DD-r2SCAN gives Mg on Si's site next to interstitial H in 4H-SiC (P63mc) (on the quasi-cubic site of Si, net spin 1 μB at charge 0 and 0 μB at charge -1) (remark: such values missed their lab check) a PL band width W(0 K) for electron capture by the 0 state of 0.42 eV and an emission FWHM at 0 K for hole capture in charge state -1 of 0.32 eV.
r²SCAN gives a free-standing 2.85 nm thick (001) film of tetragonal TaP (I4_1md, #109) (thickness 20 atomic layers, Ta-terminated upper face and a different lower face, T = 300 K, current flow along the less resistive in-plane <100> axis, decomposed by projection onto atom-centered spheres) (remark: magnetic here, unlike the bulk, perhaps spuriously; functionals differ widely on its moments) a proportion of the total ballistic conductance G_bal in atomic plane 1 from the top (a plane of tantalum) of 27.5 %, a proportion of the total ballistic conductance G_bal in atomic plane 2 from the top (a plane of phosphorus) of 1.1 %, a proportion of the total ballistic conductance G_bal in atomic plane 3 from the top (a plane of tantalum) of 12.1 %, a proportion of the total ballistic conductance G_bal in atomic plane 4 from the top (a plane of phosphorus) of 0.8 %, a proportion of the total ballistic conductance G_bal in atomic plane 5 from the top (a plane of tantalum) of 7.5 % and a proportion of the total ballistic conductance G_bal in atomic plane 6 from the top (a plane of phosphorus) of 0.6 %.
ωB97M-V//ωB97X-D3(BJ) gives the pre-reactive complex in the gas-phase insertion reaction of ReCl5 with SiCl2 to give Re(SiCl3)Cl4 (in the S = 1 spin state) (remark: not checked against measurements; strong spin-orbit coupling is left out) a H(298 K) − ΣH(free reactants, 298 K) of -45.4 kJ mol⁻¹.
GGA-PBEsol gives Si diffusion in W (bulk) (remark: the same calculation in r2SCAN missed its lab check) a migration barrier of the Si_W–V_W complex of 1.85 eV.
HISS gives Mo_Si near the a-SiO2/monolayer MoS2 interface (distance to interface 2 = 5.3 Å, in a-SiO2, O coordination number 4) (remark: one site in one model; shallow levels aren't counted) a q_stable at E_F = E_V(monolayer MoS2) of 1 e and an equilibrium charge state (E_F at the 1L-MoS2 CBM) of 0.00 e.
PBEsol on r2SCAN+rVV10 geometries gives a vacuum-separated Hf0.5Zr0.5O2 (-111) slab containing 6 cation layers and constructed from the monoclinic structure (space group P21/c) (Hf and Zr in alternate planes, with 2 H2O taken up on each face, doped with 1 Sr for Hf and 1 O vacancy per 44 Å² cell, dopants in the second cation layer at the face with the higher vacuum level before doping) (remark: the same calculation in r2SCAN+rVV10 missed its lab check) an energy of segregation from the centre of the film (negative if favourable) of -0.214 eV per Sr.
RPBE on r2SCAN+rVV10 geometries predicts that a shorted metal-ferroelectric-metal structure of Pca2_1 ZrO2(001) with Mo(110) as top and bottom electrodes (8 cation planes thick, bcc Mo strained to fit the film, abrupt single-domain model, polarization counted from cubic fluorite, with 1/2 N added for each outermost cation at its top interface) (remark: not checked against measurements) has an up-minus-down polarization difference in n-type SBH, averaged over both electrodes of -0.33 eV and a [E(P↑) − E(P↓)]/A of 0.09 J/m2.
HSE06 on r2SCAN geometries predicts that an O atom (bonded to 4 Zn; 2.97 Å from the defect) at an O vacancy holding one H (charge -1; as H on metal; the missing O was bonded to 1 In and 3 Zn; nearest metals Zn at 1.9 Å, Zn at 2.0 Å, Zn at 2.1 Å, In at 2.6 Å and Zn at 3.1 Å) in amorphous In-Zn oxide (In:Zn = 1:5) (remark: such values missed their lab check; a learned potential made the glass; metals trap two of the electrons, and in HSE06 such forms are almost never as stable as charge +1) has a C_Q (e²qQ/h) of ¹⁷O of -1.88 MHz.
HSE predicts that polar orthorhombic (Pca21) HfO2 with La on 6.25% of the cation sites and V on 6.25% of the cation sites (stress-free, one quasi-random Hf28La2V2O64 cell, single domain, axis 1 the long one and 3 along the polarization as counted from fluorite) (remark: not checked against measurements) has a C11 of 256 GPa, a C22 of 355 GPa, a C33 of 378 GPa, a C23 of 125 GPa, a C13 of 79 GPa and a C12 of 96 GPa.
r2SCAN ΔSCF on HSE06 geometries gives an O atom (bonded to 1 Zn at 1.99 Å and 2 Hf at 1.99 to 2.14 Å; at the interface) in a stack of amorphous InGa3Zn2O8 capped with amorphous HfO2 (remark: atoms' shifts narrowly missed their lab check; one small model of the interface) a core-level O 1s binding-energy shift (relative to the mean line inside the atom's own layer) of -0.82 eV.
HSE predicts that an aluminum–yttrium defect pair (Al_{Hf}–Y_{Hf}) in o-HfO2 (Pca2_1, #29) (charge -1, spin 1/2, about C1 symmetry, nucleus: Hf with 7 O at 2.02 to 2.29 Å, 2.29 Å from the atom with the most spin) (remark: this charge is never the stable one; the electron may be partly the host's own; the isotropic part lacks core polarization) has an A_iso(¹⁷⁷Hf) of -9.63 MHz and a ¹⁷⁷Hf anisotropic hyperfine parameter b (A∥ = a + 2b) of -0.28 MHz.
HSE gives substitutional Mg on an Ga site near the amorphous Al2O3/amorphous InGaZnO4 interface (distance to interface 2 = 0.2 Å, in a-InGaZnO4, O coordination number 5) (remark: one site in one model; a metastable level; the glass itself may hold the carrier; involves a charge at which the stack's own anions bond to each other; this method missed its lab check) an ε(+1/0) − E_VBM, a-InGaZnO4 of 1.88 eV, an E_C − E_t (+1/0, a-InGaZnO4) of 0.74 eV, an ε(+1/0) − E_VBM, a-Al2O3 of 1.75 eV and an E_C − E_t (+1/0, a-Al2O3) of 3.69 eV.
transition-state theory on RPBE//r2SCAN+rVV10 predicts that the reaction O-WF5* + H2Se → O-WF4(SeH)* + HF (co-reactant's ligand exchange; following O-H* + WF6 → O-WF5* + HF; the grafted W is bonded to one O of the surface) on α-cristobalite SiO2(101) with 4.9 single silanols per nm² (1.63 nm² cell) (remark: r2SCAN+rVV10 missed its lab check on barriers; a higher saddle may lie on the way) has a log10 of the reaction rate per free site (s⁻¹) from the gas phase at 1 Torr and 100 °C of -18.2, a log10 of the reaction rate per free site (s⁻¹) from the gas phase at 1 Torr and 200 °C of -14.4, a log10 of the reaction rate per free site (s⁻¹) from the gas phase at 1 Torr and 300 °C of -12.0 and a log10 of the reaction rate per free site (s⁻¹) from the gas phase at 1 Torr and 400 °C of -10.2.
optB86b-vdW on r2SCAN geometries predicts that interstitial In in V2AlC (P63/mmc) (remark: not checked against measurements; it pushes an atom of Al off its site) has a solution energy of In relative to bulk In of 4.21 eV.
dielectric-dependent r2SCAN hybrid on r2SCAN geometries predicts that Na on Zn's site at the threading edge (a-type) dislocation in ZnO (P63mc) (Burgers vector 1/3⟨11-20⟩, line along [0001], glide plane (1-100), core structure: 8 ring, one defect per 10.4 Å of line) (remark: the same calculation in r2SCAN missed its lab check in Si) has a binding energy to the dislocation in charge state -1 (positive = attractive) of 0.99 eV.
HSE predicts that a cobalt-for-indium substitution in cubic ordered In0.25Al0.75P (P-43m, #215) (alloy with ordered site occupancies) (remark: this method missed its lab check) has a lower limit of the stable charge states of -1 e.